Calculated properties

When an O atom (bonded to 2 In and 2 Zn; 2.94 Å from the defect) at interstitial H (charge -1; as a hydroxyl; nearest metals Ga at 2.4 Å, Zn at 2.5 Å, Zn at 2.6 Å, In at 2.7 Å and In at 2.8 Å) in amorphous phase of InGaZnO4 (3 K/ps quench) is calculated with LAK on r2SCAN geometries (remark: such values missed their lab check; a learned potential made the glass; metals trap two of the electrons, and in HSE06 such forms are almost never as stable as charge +1; includes a lasting rearrangement of the glass), the ¹⁷O QCC (C_Q) is -1.43 MHz.